Calculations on neutral V_Sc in Mg2ScSbO6 (No. 146) (40-atom supercell) with r2SCAN+rVV10 yield a net spin moment of the cell of 3 μB and a largest spin moment on one atom of 0.685 μB.
Calculations on P substituting for S in GdTlS2 (R-3m) (12.5% P) with r2SCAN (remark: doubtful) yield a net spin moment of the cell of 27.42 μB and a largest spin moment on one atom of 7.000 μB.
Calculations on Sb_Te in Mg3Se2Te (No. 9) (1 in every 8 substituted) with r2SCAN yield a net spin moment of the cell of 1 μB and a largest spin moment on one atom of 0.351 μB.
With PBEsol+U, we obtain for Mo_V in kagome-staircase Ni3V2O8 (1 in every 4 substituted) (remark: doubtful) a net spin moment of the cell of 11 μB and a largest spin moment on one atom of 1.777 μB.
With optB86b-vdW, we obtain for Te substituting for Cl in Sb4O5Cl2 (P21/c) (1 in 8) a net spin moment of the cell of 1.001 μB and a largest spin moment on one atom of 0.284 μB.
With PBEsol+U, we obtain for H_O (site 2 of 3) in K6Fe2O5 (No. 8) (1 in every 10 substituted) a net spin moment of the cell of 1 μB and a largest spin moment on one atom of 3.567 μB.
Calculations on C_O in antiperovskite Ca3SnO (No. 221) (1 in every 8 substituted) with LDA (remark: doubtful: the moment doesn't fit the electron count, so bands are partly filled on this k-mesh) yield a net spin moment of the cell of 1.21 μB and a largest spin moment on one atom of 0.179 μB.
With LDA, we obtain for Sb_Si in CsKSiH6 (No. 216) (1 in every 8 substituted) (remark: doubtful) a net spin moment of the cell of 0.218 μB and a largest spin moment on one atom of 0.026 μB.
With MS-B86bl, we obtain for neutral V_Al in Ca2AlGeP (No. 11) (30-atom supercell) (remark: doubtful: the moment doesn't fit the electron count, so bands are partly filled on this k-mesh) a net spin moment of the cell of 0.592 μB and a largest spin moment on one atom of 0.137 μB.
Calculations on Pd_Cu (site 1 of 7) in Ni5Cu7 (No. 156) (14.3% Pd-doped) with HSE06 (remark: doubtful) yield a net spin moment of the cell of 4.792 μB.
Calculations on a neutral P vacancy (site 1 of 4) in InGa5P6 (Pmm2) (24-atom cell) with TM (remark: doubtful: the moment doesn't fit the electron count, so bands are partly filled on this k-mesh) yield a net spin moment of the cell of 0.877 μB and a largest spin moment on one atom of 0.103 μB.
With SCAN, we obtain for neutral V_Br in AcBr2I (No. 63) (24-atom supercell) a net spin moment of the cell of 1 μB and a largest spin moment on one atom of 0.100 μB.
With TASK, we obtain for neutral V_P (next to 4 Al) in InAl5P6 (No. 21) (24-atom supercell) a net spin moment of the cell of 1 μB and a largest spin moment on one atom of 0.086 μB.
With r2SCAN, we obtain for Ge_Al (next to 4 As) in Ga2Al4As5Sb (No. 146) (1 in every 16 substituted) (remark: doubtful) a net spin moment of the cell of 0.500 μB and a largest spin moment on one atom of 0.064 μB.
Calculations on Sr substituting for K in KAgCl3 (C2/c) (1 in 6) with PBEsol (remark: doubtful) yield a net spin moment of the cell of 0.080 μB and a largest spin moment on one atom of 0.072 μB.
With AM05, we obtain for C_O (next to 4 La) in pyrochlore La2Zr2O7 (1 in every 28 substituted) a net spin moment of the cell of 1.999 μB and a largest spin moment on one atom of 0.707 μB.
With TASK, we obtain for neutral V_Si (site 2 of 2) in keatite (SiO2) (36-atom supercell) a net spin moment of the cell of 4 μB and a largest spin moment on one atom of 0.790 μB.
With r2SCAN, we obtain for Zr_In in chalcopyrite CuInS2 (No. 122) (1 in every 8 substituted) a net spin moment of the cell of 0.926 μB and a largest spin moment on one atom of 0.433 μB.
Calculations on P_S (site 1 of 3) in HfSnS3Se (No. 44) (1 in every 12 substituted) with LDA (remark: doubtful) yield a net spin moment of the cell of 0.194 μB and a largest spin moment on one atom of 0.098 μB.
Calculations on Se_O (4-fold site) in A-Gd2O3 (1 in every 18 substituted) with PBEsol yield a net spin moment of the cell of 84 μB and a largest spin moment on one atom of 6.864 μB.
With r2SCAN+rVV10, we obtain for V substituting for Sn in Ca2SnO4 (Imma) (1 in 4) a net spin moment of the cell of 1 μB and a largest spin moment on one atom of 0.850 μB.
Calculations on neutral V_Hf (4-fold site) in ordered Hf0.75Zr0.25S1.25Te0.75 (No. 6) (24-atom supercell) with rVV10 (remark: doubtful) yield a net spin moment of the cell of 0.225 μB and a largest spin moment on one atom of 0.048 μB.
With r2SCAN+D3(BJ), we obtain for a neutral Sb vacancy in LiScRhSb (F-43m) (64-atom cell) (remark: doubtful: the moment doesn't fit the electron count, so bands are partly filled on this k-mesh) a net spin moment of the cell of 3.25 μB and a largest spin moment on one atom of 0.129 μB.
Calculations on Mn_Cd in wurtzite CdSe (1 in every 18 substituted) with r2SCAN+rVV10 yield a net spin moment of the cell of 5 μB and a largest spin moment on one atom of 4.436 μB.